First-principles data

Compound; Symmetry; Case; Method; Result
Ti₂WGe₆ (0 0 1) surface; C222; 6.7 Å film; PBEsol; "mean distance to the nearest neighbour 2.634 Å; distance between the film's outermost nuclei 4.635 Å; shortest distance between two atoms 2.579 Å"
Pb₂SeS; P4/mmm; -; rVV10+SOC; elastic Debye temperature 204.0 K